Simulation summary

anatase TiO2, (001) film at +2% biaxial strain, space group I41/amd / DFT-LDA (remark: not checked against measurements) / strain energy relative to the unstrained cell: 25.6 meV per formula unit / average in-plane stress σ_avg (> 0 for tension): 6.2 GPa
non-crystalline In–Ga–Zn oxide with [In]:[Ga]:[Zn] = 3:1:1, O atom (bonded to 1 In and 2 Zn; 2.95 Å from the defect) at interstitial H (charge +1; as a hydroxyl; nearest metals In at 2.6 Å, In at 2.6 Å, In at 3.0 Å, Ga at 3.2 Å and In at 3.8 Å) / r2SCAN meta-GGA (remark: not checked against measurements; a learned potential made the glass; without the cell's charged background, about 0.2 eV higher per unit of positive charge; with the core hole its sign may differ) / ΔEB(O 1s, initial state) with respect to the pristine-film O average: -0.42 eV / initial-state O 1s core-level shift (CLS) from the same atom's binding energy in the pristine structure: 0.17 eV
gas-phase protolysis Ru(EtCp)(dmpd) + HCOOH → Ru(EtCp)(HCOO) + Hdmpd, Hdmpd: 2,4-dimethyl-1,3-pentadiene, dmpd: 2,4-dimethylpentadienyl / transition-state theory with Eckart tunneling on PW6B95-D3(BJ)//ωB97X-D3(BJ) (remark: the same calculation in ωB97M-V missed its lab check on rates; part of the path wasn't followed, so the barrier may be higher) / log10 rate constant (cm3 molecule-1 s-1, 100 °C, high-P limit): -25.3 / log10 rate constant (cm3 molecule-1 s-1, 200 °C, high-P limit): -23.2 / log10 rate constant (cm3 molecule-1 s-1, 300 °C, high-P limit): -21.7 / log10 rate constant (cm3 molecule-1 s-1, 400 °C, high-P limit): -20.7
amorphous InGaZnO4 of low density (5.53 g/cm³), O atom (bonded to 1 In and 3 Zn; 3.32 Å from the defect) at interstitial H (charge +1; as a hydroxyl; nearest metals In at 2.6 Å, In at 2.6 Å, Zn at 2.8 Å, Ga at 3.0 Å and Ga at 3.0 Å) / HSE06 on r2SCAN geometries (remark: such values missed their lab check; a learned potential made the glass) / ¹⁷O NMR quadrupolar coupling parameter C_Q: 3.21 MHz
the gas-phase oxidative addition PtCl2(CO) + CH3OH → PtH(CH3O)Cl2(CO) / CCSD(T)//ωB97X-D3(BJ) (remark: the same calculation in ωB97M-V missed its lab check on transition metals' reaction enthalpies) / ΔH_rxn at 298 K: 43.6 kJ mol⁻¹
non-crystalline In–Ga–Zn oxide with [In]:[Ga]:[Zn] = 2:1:2, O atom (neighbours Zn at 1.95 Å (which has 4 O), In at 2.09 Å (6 O), In at 2.20 Å (6 O)), non-defective cell, melt-quench realization 3, spectrum broadened by 1 eV, photon energies calibrated using the experimental ZnO peak / r2SCAN with half a core hole (remark: not checked against measurements; a learned potential made the glass) / O K-edge absorption intensity at the top of peak 1 of 4 (as a cross section): 0.95 Mb / O K-edge XAS intensity at the top of peak 2 of 4 (as a cross section): 0.92 Mb / O K-edge absorption cross section at the 3rd of 4 peaks: 0.69 Mb / O K-edge NEXAFS peak height (absolute cross section, 4th of 4 peaks): 0.84 Mb
Al(C2H5)2I adsorbed on the Al/Sc termination of Al3Sc(111) / r2SCAN+rVV10//rev-vdW-DF2 (remark: the same calculation in rev-vdW-DF2 missed its lab check on binding energies; an adsorbate has partly split; some starts fell apart, so it may be short-lived) / harmonic ΔG_ads at 200 °C, 10 Pa: -0.68 eV / harmonic ΔG_ads at 300 °C, 10 Pa: -0.39 eV / harmonic ΔG_ads at 400 °C, 10 Pa: -0.11 eV
F in place of one Ni atom 3.3 Å below the Ni/Si-terminated NiSi(010) surface, axes b < a < c, F relaxes off the site / RPBE on rescaled rev-vdW-DF2 geometries (remark: the same calculation in rev-vdW-DF2 missed its lab check on pure metals) / substitution energy with F referenced to HF(g) − ½ H2(g) and Ni to ferromagnetic bulk Ni: 3.48 eV / segregation energy ΔE_seg referenced to a like site 5.0 Å beneath the surface (negative values favour this site): -0.15 eV
zinc-blende SiGe, copper at an interstitial site, an ordered alloy, charge 0, spin 1/2, about Td symmetry, nucleus: Ge with 4 Si at 2.40 Å, 4.81 Å from the atom with the most spin, mean of 4 alike / r2SCAN on HSE06 geometries (remark: probably depends on the cell's size) / net spin within the atom's Voronoi cell: 0.001 electrons
non-crystalline In–Ga–Zn oxide with [In]:[Ga]:[Zn] = 10:1:1, In atom (with a share of the trapped electrons; neighbours O at 2.09, 2.10 and 2.17 Å; nearest metal In at 3.01 Å; 1.44 Å from the defect) at an O vacancy (charge 0; the missing O was bonded to 3 In; nearest metals In at 1.4 Å, In at 2.1 Å, In at 2.2 Å, In at 3.2 Å and In at 3.6 Å) / r2SCAN meta-GGA (remark: a learned potential made the glass) / ns(defect) − ns(no defect) within the same atom's sphere: 0.14
α-quartz SiO2 (P3221), interstitial Ir, charge +1, spin 1, about C2 symmetry, nucleus: Ir with 2 O at 2.08 Å, part of the defect and with the most spin / DD-PBE0 on HSE06 geometries (remark: transition-metal guests' couplings missed their lab check; much of the isotropic part may be the PAW potential's error; the PAW potential made test molecules' isotropic parts too large; the orbital term is left out, and may be large; the isotropic part lacks core polarization) / isotropic ¹⁹³Ir hyperfine coupling a: 397 MHz
Cu (Fm-3m), open step edge parallel to [11-2] between (111) terraces, one atomic layer in height, derived from (243) without reconstruction, steps separated by terraces of width 7.6 Å / LDA on rescaled PBEsol geometries (remark: such dipoles came out smaller than the few measured ones) / electric dipole moment of one repeat length of step (positive for work function change ΔΦ < 0): 0.287 D
ScCl2⁻ + H dissociation channel of electron attachment to an isolated ScHCl2 molecule / PBE0-D3(BJ)//ωB97X-D3(BJ) (remark: not checked against measurements) / thermochemical reaction threshold ΔE(0 K): 1.44 eV
amorphous GaZnO_x (Ga/Zn = 5/1), O atom (neighbours Ga at 1.82 Å (which has 4 O), Ga at 1.90 Å (3 O), Ga at 1.95 Å (5 O); 3.29 Å from the defect) at an O vacancy holding one H (charge 0; as H on metal; the missing O was bonded to 2 Ga and 1 Zn; nearest metals Ga at 1.9 Å, Ga at 2.0 Å, Zn at 2.3 Å, Ga at 3.2 Å and Ga at 3.3 Å) / r2SCAN meta-GGA (remark: not checked against measurements; a learned potential made the glass; it may ionize in a larger cell; this form is never the stable one in HSE06) / ¹⁷O Fermi contact term: -55.0 MHz / ¹⁷O hyperfine coupling Axx (smallest-magnitude principal value): -45.8 MHz / ¹⁷O hyperfine tensor eigenvalue of second-largest magnitude: -46.3 MHz / ¹⁷O hyperfine principal value (largest in magnitude): -73.0 MHz
gas-phase reaction YCp2(NCO) → YCp2 + NCO / a collision-limit estimate on CCSD(T)//PBE0-D3(BJ) (remark: not checked against measurements; the program warned about an electronic state) / upper limit of log10 k∞ (k∞ in s⁻¹) at 200 °C: -40.8 / upper limit of log10 k∞ (k∞ in s⁻¹) at 300 °C: -30.5 / upper limit of log10 k∞ (k∞ in s⁻¹) at 400 °C: -23.3
zinc-blende SiC, bromine replacing carbon, defects of charge +3, ignoring scattering from mobile carriers / PBEsol (partly with r2SCAN force constants) + T-matrix and Boltzmann transport (remark: the same calculation in r2SCAN missed its lab check on dopants that give free carriers; the defect's scattering is probably a little low; may not be converged in the phonon mesh; rough, as it's largely extrapolated to long waves; from a small supercell, whose images affect the defect strongly) / phonon heat conductivity for 1 × 10²¹ defects per cubic centimeter at 300 K: 69.2 W/(m K)